Calculated properties

LaRu2Sb2, thin (101)-oriented layer, about 8 Å thick (on the ordered crystal's own axes), with P for the outermost Sb / PBEsol / average nearest-neighbor distance ⟨dNN⟩ 2.419 Å / thickness excluding van der Waals radii 6.445 Å / distance from a substituted site to the nearest host atom in the film 2.266 Å
CrW, thin (001)-oriented layer, about 12 Å thick, with Ta for the outermost W / PBEsol / average nearest-neighbor distance ⟨dNN⟩ 2.563 Å / thickness excluding van der Waals radii 10.34 Å / distance from a substituted site to the nearest host atom in the film 2.586 Å
SbSc6Se5 in C2/m, (010) surface, 17.4 Å film / r2SCAN / average nearest-neighbor distance ⟨dNN⟩ 2.694 Å / slab thickness between the outermost nuclei 15.86 Å / separation of the closest pair of atoms 2.580 Å
Ti3TaNb in C2/m, (110) surface, 12.8 Å film / r2SCAN / average nearest-neighbor distance ⟨dNN⟩ 2.710 Å / slab thickness between the outermost nuclei 12.02 Å / separation of the closest pair of atoms 2.622 Å
AlCo2Zr2 in Immm, (010) surface, 15.6 Å film / r2SCAN / average nearest-neighbor distance ⟨dNN⟩ 2.445 Å / slab thickness between the outermost nuclei 14.76 Å / separation of the closest pair of atoms 2.168 Å
I5Na4Tl in Immm, (010) surface, 9.9 Å film / HSE06 / average nearest-neighbor distance ⟨dNN⟩ 3.233 Å / slab thickness between the outermost nuclei 7.019 Å / separation of the closest pair of atoms 3.136 Å
CdMgO6Zn4, thin (100)-oriented layer, about 13 Å thick ({001} on the underlying tetragonal axes), with Cu for the outermost Zn / PBEsol / average nearest-neighbor distance ⟨dNN⟩ 2.034 Å / thickness excluding van der Waals radii 11.29 Å / distance from a substituted site to the nearest host atom in the film 1.957 Å
Fe2MnNi3 in P4/nmm, (100) surface, 10.4 Å film / PBEsol / average nearest-neighbor distance ⟨dNN⟩ 2.448 Å / slab thickness between the outermost nuclei 9.197 Å / separation of the closest pair of atoms 2.415 Å
CN3Nb3Ti in R3m, (11-20) surface, 7.7 Å film / PBEsol / average nearest-neighbor distance ⟨dNN⟩ 2.050 Å / slab thickness between the outermost nuclei 6.491 Å / separation of the closest pair of atoms 1.937 Å
In2SrY3 in Pmc2_1, (110) surface, 9.3 Å film / PBEsol / average nearest-neighbor distance ⟨dNN⟩ 3.142 Å / slab thickness between the outermost nuclei 7.778 Å / separation of the closest pair of atoms 2.996 Å
Cr8Ru5 in R-3m, (10-11) surface, 11.8 Å film / r2SCAN / average nearest-neighbor distance ⟨dNN⟩ 2.353 Å / slab thickness between the outermost nuclei 11.01 Å / separation of the closest pair of atoms 2.178 Å
HfMnO4 in P2/c, (010) surface, 10.3 Å film / HSE06 (remark: not the ground state) / average nearest-neighbor distance ⟨dNN⟩ 1.872 Å / slab thickness between the outermost nuclei 9.388 Å / separation of the closest pair of atoms 1.797 Å
CsF6Pt in R-3m, (11-20) surface, 8.0 Å film / r2SCAN / average nearest-neighbor distance ⟨dNN⟩ 2.042 Å / slab thickness between the outermost nuclei 6.614 Å / separation of the closest pair of atoms 1.888 Å
CePt in Cmcm, (110) surface, 7.2 Å film / PBEsol / average nearest-neighbor distance ⟨dNN⟩ 2.819 Å / slab thickness between the outermost nuclei 5.907 Å / separation of the closest pair of atoms 2.797 Å
NiSiTa in Pnma, (100) surface, 6.2 Å film / r2SCAN / average nearest-neighbor distance ⟨dNN⟩ 2.355 Å / slab thickness between the outermost nuclei 5.700 Å / separation of the closest pair of atoms 2.210 Å
Ir3W, thin (100)-oriented layer, about 9 Å thick ({0001} on the underlying hexagonal axes), with Rh for the outermost Ir / PBEsol / average nearest-neighbor distance ⟨dNN⟩ 2.596 Å / thickness excluding van der Waals radii 6.508 Å / distance from a substituted site to the nearest host atom in the film 2.600 Å
Au5Hf3 in P4/mmm, (110) surface, 12.4 Å film / r2SCAN / average nearest-neighbor distance ⟨dNN⟩ 2.825 Å / slab thickness between the outermost nuclei 10.15 Å / separation of the closest pair of atoms 2.753 Å
AgAl2Ni in P4/mmm, (110) surface, 12.3 Å film / r2SCAN / average nearest-neighbor distance ⟨dNN⟩ 2.523 Å / slab thickness between the outermost nuclei 10.35 Å / separation of the closest pair of atoms 2.363 Å
ilmenite-type NiO3Ti, (11-20) surface, 7.5 Å film / HSE06 (remark: not the ground state) / average nearest-neighbor distance ⟨dNN⟩ 1.873 Å / slab thickness between the outermost nuclei 6.913 Å / separation of the closest pair of atoms 1.717 Å
MnO5Se2 in C2/c, (001) surface, 10.2 Å film / HSE06 / average nearest-neighbor distance ⟨dNN⟩ 1.735 Å / slab thickness between the outermost nuclei 9.393 Å / separation of the closest pair of atoms 1.648 Å
PbAt2 in R-3m, sheet, 1 layer / r²SCAN+rVV10 / average nearest-neighbor distance ⟨dNN⟩ 3.313 Å / thickness excluding van der Waals radii 3.948 Å / unit-cell parameter a 4.608 Å
ordered Sc0.75Ga0.25N in C2/m, (010) surface, 6.2 Å film / HSE06 / average nearest-neighbor distance ⟨dNN⟩ 1.993 Å / slab thickness between the outermost nuclei 4.987 Å / separation of the closest pair of atoms 1.857 Å
InZnZr4 in C2/m, (010) surface, 7.8 Å film / r2SCAN / average nearest-neighbor distance ⟨dNN⟩ 2.904 Å / slab thickness between the outermost nuclei 5.814 Å / separation of the closest pair of atoms 2.852 Å
NaZrS2 in R-3m, (11-20) surface, 3.6 Å film / r2SCAN / average nearest-neighbor distance ⟨dNN⟩ 2.556 Å / slab thickness between the outermost nuclei 2.277 Å / separation of the closest pair of atoms 2.466 Å